First-principles data

When AgCuK2Mg2Se4 (P-1) is calculated with hybrid DFT (HSE06) (remark: doubtful: it includes the strain energy of another functional's geometry), the ΔE_mix vs. P2/c KMgCuSe2 and P2/c KMgAgSe2 is -0.066 meV per atom.